DFT results

NH4Cd2ClF4 (space group Pnma) by r2SCAN+rVV10 → bulk modulus B 51 GPa
monoclinic Cd(NH3)2F2 (space group C2/m) by r2SCAN+D4 → bulk modulus B 48 GPa